DFT results

Calculations on the complex formed by zinc at a substitutional site and zinc at a substitutional site (Zn(Si)–Zn(Si)) in diamond cubic elemental silicon (charge +1, spin 1/2, about C2h symmetry, nucleus: Si with 3 Si at 2.34 to 2.36 Å and 1 Zn at 2.37 Å, with the most spin, mean of 2 alike) with DD-PBE0 on HSE06 geometries (remark: probably depends on the cell's size; sensitive to the k-mesh; the isotropic part lacks core polarization) yield an isotropic ²⁹Si hyperfine coupling a of -26.2 MHz and an axial ²⁹Si hyperfine coupling b (A∥ = a + 2b) of -13.0 MHz.